Computed values

Formula	Space group	Theory	Valence-band spin splitting [meV]	Valence-band spin-splitting strength α_v [eV Å]	Conduction-band spin splitting [meV]	Spin-splitting coefficient α_CB [eV Å]
BF6NaSn	No. 1	r2SCAN + spin-orbit coupling	2	0.07	14	0.18